Calculated properties

The Mn(Si) defect in diamond cubic Si (Fd3̄m, cubic) (charge 0, spin 3/2, about C3v symmetry, nucleus: Si with 3 Si at 2.33 to 2.34 Å and 1 Mn at 2.42 Å, 2.42 Å from the atom with the most spin) was studied in PBEsol on HSE06 geometries (remark: may be spin-contaminated), where its net spin on the atom (in its Voronoi cell) equals 0.056 electrons.